Calculated properties

Co3TeO6 (space group R3) / r2SCAN+rVV10 (remark: the magnetic order is undecided) / net magnetic moment: 0.30 μB per atom
Th4C2Cl5 (space group Immm) / DFT (r2SCAN) / volume: 23.1 Å³ per atom
Ba4Bi2O (space group I4mm) / DFT (r2SCAN) / density: 6.16 g/cm³ / energy above competing phases: -76 meV/atom / cohesive energy: 3.93 eV/atom
RbYBeF6 (space group P21/m) / hybrid DFT (HSE06) / theoretical band gap: 9.86 eV